First-principles data

| formula | space group | case | functional | remark | α at 589 nm with spin–orbit interaction [per μm] |
|---|---|---|---|---|---|
| monoclinic Cs8Cd9Te15 | Cm | gap: HSE06, wavelength: 589, thickness: 500 | r²SCAN with spin-orbit coupling, by independent particles and with the shift to HSE06's gap | rough | 2.09 |